Simulation summary

* Ga<sub>3</sub>InAs<sub>3</sub>Sb (Cm): PET-OMat-S+D3(BJ) (machine-learned potential) wavenumber of the lowest-lying optical phonon at the Brillouin zone centre (negative if imaginary) 40.42 1/cm
* WTe<sub>2</sub>, two-dimensional crystal: rev-vdW-DF2 wavenumber of the lowest-lying optical phonon at the Brillouin zone centre (negative if imaginary) 119.3 1/cm
* GaAl<sub>3</sub>Se<sub>4</sub> (I-42m): MACE-MPA-0 (machine-learned potential) wavenumber of the lowest-lying optical phonon at the Brillouin zone centre (negative if imaginary) -103.6 1/cm
* Hg<sub>5</sub>Se<sub>2</sub>Te<sub>3</sub> (R-3m): PET-MAD-S 1.6 (machine-learned potential) wavenumber of the lowest-lying optical phonon at the Brillouin zone centre (negative if imaginary) -57.48 1/cm